First-principles data

r2SCAN meta-GGA predicts that the Ga₃Ir₄Mn(211) surface (space group Im3̄m, No. 229) has a vacuum work function of 4.91 eV.